First-principles data

At the OFR2 level, HgNb3Ta2 (Cmmm) shows an electronic density of states near the Fermi level (within about 0.2 eV) of 0.958 states/eV per atom. According to DFT (r2SCAN), Ga2MgSr2As4 (C2/m) (+1.5% shear strain between [100] and [010]) has an electronic density of states near the Fermi level (within about 0.2 eV) of 0.079 states/eV per atom, a strain energy of 0.388 meV per atom and a shear stress of 0.344 GPa. According to HISS, CdNi2AgSc4 (R-3m) (on the lattice of Sc4AgNi2Zn) has an electronic density of states near the Fermi level (within about 0.2 eV) of 0.485 states/eV per atom. According to BEEF-vdW, Ag2Mn3Rh (Amm2) (remark: not the ground state) has an electronic density of states near the Fermi level (within about 0.2 eV) of 0.605 states/eV per atom, a degree of spin polarisation around EF of -35.76 % and a maximum spin magnetic moment on a single atom of 3.876 Bohr magnetons. At the MS-PBEl level, B2 AlPd (Pm-3m) (+0.8% biaxial strain in the (001) plane) shows an electronic density of states near the Fermi level (within about 0.2 eV) of 0.312 states/eV per atom and an average Fermi velocity of 10.59 10⁵ m/s. According to DFT-PBEsol, B19 RhMo (Pmma) (-1.2% uniaxial strain along [100]) has an electronic density of states near the Fermi level (within about 0.2 eV) of 0.795 states/eV per atom, an average Fermi velocity of 4.993 10⁵ m/s, a strain energy of 3.183 meV per atom and a tension-positive uniaxial stress of -5.850 GPa. According to r2SCAN+D3(BJ), Nb2Se (P4/nmm) (-2% biaxial strain in the (001) plane) has an electronic density of states near the Fermi level (within about 0.2 eV) of 0.678 states/eV per atom, a strain energy of 16.97 meV per atom and an avg. in-plane stress (+ = tension) of -7.081 GPa. According to DFT (r2SCAN), MnV2 (P-3m1) has an electronic density of states near the Fermi level (within about 0.2 eV) of 0.693 states/eV per atom.